When the (100) surface of Sr3Cu2Ga7 in C2/m (thickness t = 13.7 Å) is calculated with DFT-PBEsol (remark: doubtful), the E_surf is 0.82 J m-2.
When the (100) surface of MgZn2S3 in Cmc21 (thickness t = 17.4 Å) is calculated with MACE-MPA-0 (machine-learned potential), the E_surf is 0.35 J m-2.
We ran hybrid DFT (HSE06) on the (010) surface of Ag2Cu3In in Cm (6.1 Å film) (remark: doubtful: it includes the strain energy of another functional's geometry) and found that its E_surf is 0.99 J m-2.
We ran r2SCAN+SOC on the (100) surface of Nb2W8Mo in C2/m (15.6 Å film) (remark: doubtful: it includes the strain energy of another functional's geometry) and found that its E_surf is 3.51 J m-2.
We ran WC on the (100) surface of MgLaPd2Al in P4/nmm (thickness t = 10.7 Å) (remark: doubtful: it includes the strain energy of another functional's geometry) and found that its E_surf is 1.21 J m-2.
When the (110) surface of Co3CuAl4 in P4/mmm (thickness t = 4.0 Å) is calculated with MACE-MPA-0 (machine-learned potential), the E_surf is 1.88 J m-2.
When the (11-20) surface of Ti2PtCuAl2 in P-6m2 (thickness t = 6.5 Å) is calculated with MS-B86bl (remark: doubtful: it includes the strain energy of another functional's geometry), the E_surf is 1.88 J m-2.
When the (110) surface of LaYAgCu in P4mm (7.5 Å film) is calculated with HISS (remark: doubtful: it includes the strain energy of another functional's geometry), the E_surf is 0.95 J m-2.
When the (100) surface of In5PAs2Sb2 in Imm2 (thickness t = 4.4 Å) is calculated with DFT (LDA) (remark: doubtful: it includes the strain energy of another functional's geometry), the E_surf is 0.50 J m-2.
We ran hybrid DFT (HSE06) on the (100) surface of Sc5GeTe4 in I4/m (thickness t = 13.7 Å) (remark: doubtful: it includes the strain energy of another functional's geometry) and found that its E_surf is 0.82 J m-2.
We ran DFT (r2SCAN) on the (100) surface of MnCoSn4 in I422 (thickness t = 12.9 Å) (remark: doubtful) and found that its E_surf is 0.72 J m-2.
We ran PET-OMAD-S (machine-learned potential) on the (100) surface of MgRu2Ge2 in I4/mmm (thickness t = 8.4 Å) and found that its E_surf is 1.79 J m-2.
When the (010) surface of Ir7Rh3 in C2/m (7.6 Å film) is calculated with OFR2 (remark: doubtful: it includes the strain energy of another functional's geometry), the E_surf is 3.11 J m-2.
We ran HISS on the (0001) surface of Sr3RhN3 in P63/m (thickness t = 13.1 Å) (remark: doubtful: it includes the strain energy of another functional's geometry) and found that its E_surf is 0.84 J m-2.
We ran MACE-MPA-0 (machine-learned potential) on the (100) surface of YCo2BGe in I4mm (thickness t = 3.7 Å) and found that its E_surf is 1.76 J m-2.
We ran rVV10 on the (110) surface of Y3PdCu2 in P4/mmm (thickness t = 7.3 Å) (remark: doubtful: it includes the strain energy of another functional's geometry) and found that its E_surf is 1.22 J m-2.
When the (010) surface of CoTiRhSe4 in Cm (7.0 Å film) is calculated with DFT-PBEsol, the E_surf is 0.79 J m-2.
When the (100) surface of CaIrFeGe2 in I-4m2 (thickness t = 8.1 Å) is calculated with PET-OMat-S (machine-learned potential), the E_surf is 1.30 J m-2.
When the (110) surface of Al2CO in I-42d (9.4 Å film) is calculated with rVV10 (remark: doubtful: it includes the strain energy of another functional's geometry), the E_surf is 2.08 J m-2.
We ran DFT-PBEsol on the (10-11) surface of TiCo6Sn6 in P6/mmm (thickness t = 4.0 Å) and found that its E_surf is 1.35 J m-2.
When the (100) surface of Cu2GaAsSe4 in I-42m (14.2 Å film) is calculated with BEEF-vdW (remark: doubtful: it includes the strain energy of another functional's geometry), the E_surf is 0.47 J m-2.
We ran DFT (r2SCAN) on the (110) surface of Hf4MoPd in P4/mmm (thickness t = 7.0 Å) and found that its E_surf is 1.89 J m-2.
When the (010) surface of PtNiGe2 in P21/m (thickness t = 9.0 Å) is calculated with PET-OMat-S (machine-learned potential), the E_surf is 1.15 J m-2.
We ran N12 on the (100) surface of Nb2Fe in I4/mmm (7.8 Å film) (remark: doubtful: it includes the strain energy of another functional's geometry) and found that its E_surf is 2.82 J m-2.